According to PBEsol, NbTi3O8 (C2/m) (-3% biaxial strain in the (001) plane) has a cell volume per atom of 10.4 Å³/atom. According to PBE, SrSc$_2$TiO$_6$ (strontium scandium titanium oxide) (R32, rhombohedral) has a cell volume per atom of 12.9 Å³/atom. At the SevenNet-l3i5 (machine-learned potential) level, SrPdGa3 (Cmcm) (remark: doubtful: it relaxed to a cell whose proportions differ from the given one's by over 8%) shows a cell volume per atom of 21.0 Å³/atom. At the SevenNet-l3i5 (machine-learned potential) level, LaCuTa$_2$O$_7$ (lanthanum copper tantalum oxide) (I$\bar{4}$m2, tetragonal) shows a cell volume per atom of 13.6 Å³/atom. According to rev-vdW-DF2, Mn1 P1 S3 (C2/m, monoclinic) (under biaxial strain of -1% in the (001) plane) has a cell volume per atom of 19.6 Å³/atom. At the PBEsol level, AlScTa$_2$O$_8$ (aluminum scandium tantalum oxide) (P2, monoclinic) (under 12 GPa pressure) shows a cell volume per atom of 10.2 Å³/atom. At the PBEsol level, the Fe-Co-Mn compound Fe$_3$Co$_2$Mn (P$\bar{3}$m1, trigonal) (under biaxial strain of +1.5% in the (0001) plane) shows a cell volume per atom of 11.2 Å³/atom. At the PBE+U level, SrCr2As2O8 (P1) shows a cell volume per atom of 15.6 Å³/atom.